{"compound": "PtPd9Ag2", "space_group": "P4/mmm, #123", "system": "neutral Ag_Pd defect (site 2 of 4), 24-atom cell, from the pure elements", "method": "PET-OMat-S (machine-learned potential)", "defect formation energy [eV]": -0.06}